Simulation summary

a collision-limit estimate on CCSD(T)//PBE0-D3(BJ) run on gas-phase reaction SnMe3(NH2) → SnMe3 + NH2 (remark: not checked against measurements) finished: log10 of an upper bound on the high-pressure rate constant in s⁻¹ (200 °C) = -18.2, log10 of an upper bound on the high-pressure rate constant in s⁻¹ (300 °C) = -11.9, log10 of an upper bound on the high-pressure rate constant in s⁻¹ (400 °C) = -7.5
r²SCAN+rVV10 run on O2 adsorbed on fluorinated α-Al2O3(0001), with 15.3 bridging F per nm², coverage 0.73 per nm², intact finished: deformation energy of the surface = 0.00 eV, deformation energy of the adsorbate = 0.00 eV, interaction energy of the deformed adsorbate and surface = -0.11 eV, nonlocal dispersion term of the adsorption energy = -0.08 eV, zero-point energy change on adsorption = 0.01 eV, highest harmonic wavenumber of the adsorbate = 1625 cm-1